Simulation summary

compound	case	functional	remark	mean differential reaction energy over the range from zero to this coverage [eV]
Ge(111) whose top Ge atoms each carry one Cl, after 7.2 O per nm² have adsorbed	reaction H2O(g) → O(surface) + H2(g), surface unit cell of 1.25 nm²	rev-vdW-DF2//r2SCAN+rVV10	r2SCAN+rVV10 missed its lab check on metals; a rebuilt layer, which a real surface needn't reach	0.29